Simulation summary

Formula  Symmetry  System  Theory  Remark  Result  lab value
TiHfN2  P4/mmm, tetragonal  -  PBEsol  -  density of states N(E) averaged over approximately E_F ± 0.2 eV 0.392 states/eV per atom; average v_F 7.679 10⁵ m/s; Voigt–Reuss–Hill shear modulus 184.2 GPa; Young's modulus E in the Hill approximation 456.1 GPa; second-order elastic constant C11 531.1 GPa; second-order elastic constant C12 227.6 GPa  -
LuYLa2O6  P3m1, trigonal  -  PBE  doubtful  directionally averaged hole effective mass (harmonic mean) 1.270 m_0  -
ZrHfPb2O6  R3m, rhombohedral  biaxially strained by -1.2% in the (11-20) plane  PBE  -  CBM effective mass 0.35 m_0  -
Al4C2Sn  R3m  at 2 GPa  LDA  -  volume 14.7 A^3/atom  -
HgMg4Te5  Imm2, orthorhombic  -  LDA  doubtful: the cell isn't fully relaxed  volume 33.3 A^3/atom  -
ZnCdV2O7  C2  C2 order with 33% unlike pairs  PET-OMAD-S (machine-learned potential)  doubtful  volume 13.1 A^3/atom  -
rutile IrO2  -  -1% uniaxial deformation along [110]  PBEsol  -  density of states N(E) averaged over approximately E_F ± 0.2 eV 0.468 states/eV per atom; strain energy 1.618 meV atom⁻¹; applied uniaxial stress (σ > 0 for tension) -4.965 GPa  -
hexagonal close-packed Zn  -  +2% uniaxial deformation along [0001]  PBEsol  without LO-TO splitting  highest phonon wavenumber at q = 0 (without LO–TO splitting) 142 cm⁻¹  unstrained Zn (hcp, P63/mmc): highest zone-centre phonon 4.57 THz (80 K, Γ3+ mode)
2H delafossite GaCuO2  -  (0001) biaxial strain, ε_∥ = +3%, ε_⊥ = 0  PET-OMAD-S+D3(BJ) (machine-learned potential)  -  lowest zone-center optical phonon frequency (negative if imaginary) 49.74 cm⁻¹  -
ScC2  P6/mmm, hexagonal  -  MACE-MPA-0 (machine-learned potential)  doubtful: it relaxed to a cell whose proportions differ from the given one's by over 8%  volume 8.1 A^3/atom  -
Ga3PBi2  Imm2, orthorhombic  -  PBE  -  density 6.346 g/cm3; average nearest-neighbor distance ⟨d_NN⟩ 2.529 angstrom; unit-cell parameter a 4.311 angstrom; lattice parameter b 13.00 angstrom; unit-cell parameter c 6.146 angstrom; mean distance d_avg of the 4 nearest atoms from the Bi site 2.767 angstrom  -
Zn3Cd3S5Se  Cm, monoclinic  biaxially strained by +0.5% in the (001) plane  PBEsol  -  unit-cell parameter a 19.79 angstrom; lattice parameter b 3.989 angstrom; unit-cell parameter c 6.876 angstrom; density 4.763 g/cm3; average nearest-neighbor distance ⟨d_NN⟩ 2.385 angstrom; minimum first-shell coordination distance d_min of Se 2.448 angstrom  -